Computed values

Within optB88-vdW, the (110) surface of NbP (I41md) (10.5 Å film) (remark: doubtful: it includes the strain energy of another functional's geometry) is found to have a surface energy σ of 2.31 J m⁻². Within SevenNet-0 (machine-learned potential), the (100) surface of GeSiO4 (Cmmm) (6.1 Å film) is found to have a surface energy σ of 0.79 J m⁻². The (0001) facet of low quartz (SiO<sub>2</sub>) (thickness t = 5.5 Å) was studied in PBE+D3(BJ) (remark: doubtful: it includes the strain energy of another functional's geometry), where its surface energy σ equals 2.25 J m⁻². Experimentally, SiO2 (quartz, P3121) has a mean surface energy of 0.78 J/m² (powder). The (110) facet of tetragonal TiNbRu<sub>2</sub> (P4/mmm, no. 123) (thickness t = 6.5 Å) was studied in DFT-PBEsol, where its surface energy σ equals 2.58 J m⁻². Within DFT-r2SCAN, the (001) facet of orthorhombic Ta<sub>2</sub>TiC<sub>3</sub> (Immm, no. 71) (thickness t = 9.4 Å) (remark: doubtful: it includes the strain energy of another functional's geometry) is found to have a surface energy σ of 3.84 J m⁻². Within DFT-PBE, the (010) facet of orthorhombic PtPdGeSi (Pmc2<sub>1</sub>, no. 26) (thickness t = 12.3 Å) is found to have a surface energy σ of 1.62 J m⁻². The (100) surface of Al4N3F3 (C2) (12.2 Å film) was studied in DFT-PBEsol, where its surface energy σ equals 1.86 J m⁻². The (100) surface of Ga2AlAsSb2 (I-4m2) (5.3 Å film) was studied in PBE+D3(BJ) (remark: doubtful: it includes the strain energy of another functional's geometry), where its surface energy σ equals 0.45 J m⁻². Within PET-OMat-S (machine-learned potential), the (110) facet of tetragonal YScN<sub>2</sub> (P4/mmm, no. 123) (thickness t = 7.1 Å) is found to have a surface energy σ of 0.97 J m⁻². The (010) facet of MnP-type PtSi (thickness t = 3.6 Å) was studied in DFT-PBE, where its surface energy σ equals 1.08 J m⁻². The (100) surface of YSc4N5 (C2/m) (9.4 Å film) was studied in rev-vdW-DF2 (remark: doubtful: it includes the strain energy of another functional's geometry), where its surface energy σ equals 3.09 J m⁻². Within DFT-PBE, the (100) facet of orthorhombic HfZrO<sub>4</sub> (Pmmn, no. 59) (thickness t = 5.4 Å) is found to have a surface energy σ of 1.65 J m⁻². The (10-10) surface of Fe2Si (P-3m1) (10.2 Å film) was studied in SevenNet-0 (machine-learned potential), where its surface energy σ equals 1.74 J m⁻². The (0001) facet of hcp Tc (thickness t = 13.2 Å) was studied in DFT-PBE, where its surface energy σ equals 2.20 J m⁻². Within DFT-PBEsol, the (10-10) surface of Cr2C (P-3m1) (12.1 Å film) (remark: doubtful) is found to have a surface energy σ of 3.41 J m⁻². Within WC, the (11-20) facet of α-Ti (thickness t = 8.8 Å) (remark: doubtful: it includes the strain energy of another functional's geometry) is found to have a surface energy σ of 2.06 J m⁻². Experiment gives Ti (P63/mmc) a mean surface energy of 1.7 J/m². The (10-10) facet of hexagonal Mn<sub>3</sub>Ir (P6<sub>3</sub>/mmc, no. 194) (thickness t = 4.5 Å) was studied in r2SCAN+rVV10 (remark: doubtful), where its surface energy σ equals 3.39 J m⁻². Within revPBE, the (0001) surface of hexagonal La2O3 (P-3m1) (6.2 Å film) (remark: doubtful: it includes the strain energy of another functional's geometry) is found to have a surface energy σ of 0.59 J m⁻². Within DFT (LDA), the (110) facet of cubic BeTe (F-43m, no. 216) (thickness t = 9.9 Å) (remark: doubtful: it includes the strain energy of another functional's geometry) is found to have a surface energy σ of 0.72 J m⁻². The (110) surface of AlSb (F-43m) (6.5 Å film) was studied in LAK (remark: doubtful: it includes the strain energy of another functional's geometry), where its surface energy σ equals 0.71 J m⁻². The (11-20) surface of MgZnTe2 (R3m) (8.8 Å film) was studied in PET-OMat-S (machine-learned potential), where its surface energy σ equals 0.25 J m⁻². The (100) surface of AgCuNiSn (Pmn21) (4.5 Å film) was studied in DFT (LDA) (remark: doubtful: it includes the strain energy of another functional's geometry), where its surface energy σ equals 1.30 J m⁻². Within DFT-PBEsol, the (001) facet of FeB-type TiSi (thickness t = 9.9 Å) is found to have a surface energy σ of 2.70 J m⁻². The (11-20) surface of GeSnC2 (R3m) (6.8 Å film) was studied in DFT-PBE, where its surface energy σ equals 0.56 J m⁻². Within PET-OMat-S (machine-learned potential), the (110) facet of tetragonal ScAlN<sub>2</sub> (P4/mmm, no. 123) (thickness t = 4.3 Å) is found to have a surface energy σ of 1.03 J m⁻². The (10-10) facet of wurtzite InAs (P6<sub>3</sub>mc, no. 186) (thickness t = 11.1 Å) was studied in DFT (LDA) (remark: doubtful: it includes the strain energy of another functional's geometry), where its surface energy σ equals 0.55 J m⁻². Measurements on InAs (F-43m) find a surface energy of 0.43 J/m² (single crystal, (110) face, indentation). Within EAM (force field), the (110) facet of tetragonal Co<sub>2</sub>Cu (I4/mmm, no. 139) (thickness t = 9.0 Å) is found to have a surface energy σ of 1.90 J m⁻². Within r2SCAN+D3(BJ)-ATM, the (11-20) facet of trigonal MgZn<sub>3</sub>S<sub>2</sub>Se<sub>2</sub> (P3m1, no. 156) (thickness t = 4.0 Å) (remark: doubtful: it includes the strain energy of another functional's geometry) is found to have a surface energy σ of 0.45 J m⁻². Within PET-OMAD-S (machine-learned potential), the (11-20) facet of rhombohedral RuRh (R-3m, no. 166) (thickness t = 6.7 Å) is found to have a surface energy σ of 2.87 J m⁻². The (311) facet of cubic Cu (Fm-3m, no. 225) (thickness t = 4.3 Å) was studied in DFT (LDA), where its surface energy σ equals 2.11 J m⁻². Experimentally, Cu (Fm-3m) has a mean surface energy of 1.73 J/m². The (11-20) surface of NiAs-type PtSn (P63/mmc) (4.1 Å film) was studied in DFT-r2SCAN (remark: doubtful: it includes the strain energy of another functional's geometry), where its surface energy σ equals 0.95 J m⁻². The (100) facet of monoclinic Ni<sub>2</sub>Al<sub>5</sub> (C2/m, no. 12) (thickness t = 13.3 Å) was studied in DFT-r2SCAN (remark: doubtful: it includes the strain energy of another functional's geometry), where its surface energy σ equals 1.20 J m⁻².